Calculated properties

pyrochlore Sc2Si2O7 [Fd-3m], Si on Sc's site by DD-RSH-CAM → (1+/0) charge transition level above the VBM 5.51 eV, (1+/0) charge transition level below the CBM 1.74 eV, (0/1-) charge transition level above the VBM 6.36 eV, (0/1-) charge transition level below the CBM 0.89 eV